Crystal	Symmetry	Theory	Result	experimental value
LaCuTeSe	P21/c	r2SCAN+rVV10	theoretical density 6.86 g/cm3; signed distance to the hull of all other phases (positive above) -10 meV/atom; atomization energy per atom 4.81 eV per atom	-
trigonal KBa2SnSbH2(CN2)	P3m1	r2SCAN+rVV10	theoretical density 3.89 g/cm3; atomization energy per atom 4.00 eV per atom	-
hexagonal titanium niobium boride (TiNbB4)	P6/mmm	r2SCAN	theoretical density 5.75 g/cm3; signed distance to the hull of all other phases (positive above) -4 meV/atom; atomization energy per atom 6.91 eV per atom; electronic DOS g(EF) 0.23 per eV per atom	-
orthorhombic cobalt aluminum silicide (Co6Al5Si)	Cmmm	r2SCAN	theoretical density 6.39 g/cm3; signed distance to the hull of all other phases (positive above) -7 meV/atom; atomization energy per atom 4.79 eV per atom; electronic DOS g(EF) 0.23 per eV per atom	-
HfSnO4	P21212	r2SCAN	theoretical density 8.29 g/cm3; signed distance to the hull of all other phases (positive above) 37 meV/atom; atomization energy per atom 6.30 eV per atom	-
VF4	P21/c	r2SCAN+U+rVV10	theoretical density 3.49 g/cm3; signed distance to the hull of all other phases (positive above) -37 meV/atom	density 3.15 g/cm³ (293 K, pyknometry)
trigonal Te3Se	P3121	r2SCAN+rVV10	theoretical density 5.95 g/cm3; signed distance to the hull of all other phases (positive above) 5 meV/atom; atomization energy per atom 2.56 eV per atom	-
orthorhombic copper dialuminide (CuAl2)	Immm	r2SCAN	theoretical density 4.57 g/cm3; signed distance to the hull of all other phases (positive above) 151 meV/atom; atomization energy per atom 3.75 eV per atom; electronic DOS g(EF) 0.34 per eV per atom	CuAl2 (C16, I4/mcm): density 4.357 g/cm³
Mg4RhPd	I422	r2SCAN	theoretical density 4.56 g/cm3; atomization energy per atom 3.20 eV per atom; electronic DOS g(EF) 0.324 per eV per atom	-
monoclinic BiIr2SbSe2	P21	r2SCAN	theoretical density 11.66 g/cm3; signed distance to the hull of all other phases (positive above) 5 meV/atom; atomization energy per atom 4.44 eV per atom	-
CoSnTa2O8	Cmcm	r2SCAN+U	theoretical density 7.93 g/cm3; signed distance to the hull of all other phases (positive above) 30 meV/atom	-
CdTiO3	Pnma	r2SCAN	theoretical density 6.30 g/cm3; signed distance to the hull of all other phases (positive above) 27 meV/atom; atomization energy per atom 5.38 eV per atom	density 6.33 g/cm³ (perovskite type, X-ray cell volume)
rhombohedral ordered Ga0.25Al0.75N	R3m	r2SCAN	theoretical density 4.02 g/cm3; signed distance to the hull of all other phases (positive above) 24 meV/atom; atomization energy per atom 5.46 eV per atom	-
rhombohedral Dy2Ge6Se9	R-3m	r2SCAN+rVV10	theoretical density 6.03 g/cm3; signed distance to the hull of all other phases (positive above) 97 meV/atom	-
GdAuO3	Pbcm	r2SCAN	theoretical density 9.70 g/cm3; signed distance to the hull of all other phases (positive above) -40 meV/atom; atomization energy per atom 5.23 eV per atom	-
orthorhombic Ca3Pd intermetallic	Pnma	r2SCAN	theoretical density 2.99 g/cm3; signed distance to the hull of all other phases (positive above) 0 meV/atom; atomization energy per atom 3.01 eV per atom; electronic DOS g(EF) 0.59 per eV per atom	-
cubic TiTa3 intermetallic	Pm-3n	r2SCAN	theoretical density 13.63 g/cm3; signed distance to the hull of all other phases (positive above) 37 meV/atom; atomization energy per atom 7.11 eV per atom; electronic DOS g(EF) 1.12 per eV per atom	-
BPH4	P212121	r2SCAN+rVV10	theoretical density 1.20 g/cm3; signed distance to the hull of all other phases (positive above) 19 meV/atom; atomization energy per atom 3.36 eV per atom	-
cubic lead platinum oxide (Pb2Pt2O7)	Fd-3m	r2SCAN	theoretical density 10.87 g/cm3; atomization energy per atom 4.24 eV per atom; electronic DOS g(EF) 0.59 per eV per atom	-
orthorhombic protactinium ruthenium germanide (PaRuGe)	Pnma	r2SCAN	theoretical density 11.68 g/cm3; signed distance to the hull of all other phases (positive above) -2 meV/atom; atomization energy per atom 6.21 eV per atom; electronic DOS g(EF) 0.77 per eV per atom	-
tetragonal uranium cobalt carbide (UCoC2)	P4/nmm	r2SCAN	theoretical density 12.07 g/cm3; signed distance to the hull of all other phases (positive above) 29 meV/atom; atomization energy per atom 6.52 eV per atom; electronic DOS g(EF) 0.58 per eV per atom	-
Pb4Bi3Fe2Cr3O16	Cm	r2SCAN+U	theoretical density 7.91 g/cm3; signed distance to the hull of all other phases (positive above) 91 meV/atom	-
monoclinic beryllium diphosphide (BeP2)	P21/c	r2SCAN	theoretical density 2.41 g/cm3; atomization energy per atom 3.88 eV per atom	BeP2 (phase not stated): density 2.49 g/cm³
monoclinic CsCuO(O2)	P21/c	r2SCAN+U	theoretical density 4.17 g/cm3; signed distance to the hull of all other phases (positive above) 126 meV/atom	-